N₂H₄* → 2 NH₂* on Cp-precovered Ru(0001) (1.3 Cp/nm²), A = 1.59 nm² by optB88-vdW//rev-vdW-DF2 (remark: the same calculation in rev-vdW-DF2 missed its lab check on clean surfaces' barriers) -> activation energy from the adsorbed reactant 0.27 eV, reverse reaction barrier with respect to separately adsorbed products 2.13 eV